DFT results

compound & symmetry & theory & remark & excess enthalpy over a mechanical mixture of P4/nmm CoNiP and P4/nmm CoCuP [meV per atom] \\
\hline
Co2CuNiP2 & P-4m2 & HSE06 & doubtful: it includes the strain energy of another functional's geometry & 16.39 \\